DFT results

Calculations on Ta3Mo4Cr [P4/mmm] with r2SCAN meta-GGA yield a unit cell dimension a of 3.168 Å, a unit-cell edge length c of 12.69 Å, a density ρ of 12.75 g/cm³, an average nearest-neighbor distance of 2.725 Å and a shortest nearest-neighbor distance of 2.669 Å.

With r2SCAN meta-GGA, we obtain for LaNi2Al5 [Immm] a unit cell dimension a of 4.014 Å, a b lattice parameter of 7.011 Å and a unit-cell edge length c of 9.663 Å.

With r2SCAN meta-GGA, we obtain for Ag substituting for Mg in MgC2 [P42/mnm] (1 in 16) a unit cell dimension a of 3.936 Å, a unit-cell edge length c of 4.949 Å, a ⟨dNN⟩ (dopant site, 2-fold coordination) of 2.102 Å and a relative variation of the volume per atom of 0.257 %.

Calculations on Ni3Sn [I4/mmm] with r2SCAN meta-GGA yield a unit cell dimension a of 3.774 Å, a unit-cell edge length c of 7.055 Å, a density ρ of 9.741 g/cm³, an average nearest-neighbor distance of 2.583 Å and a shortest nearest-neighbor distance of 2.583 Å.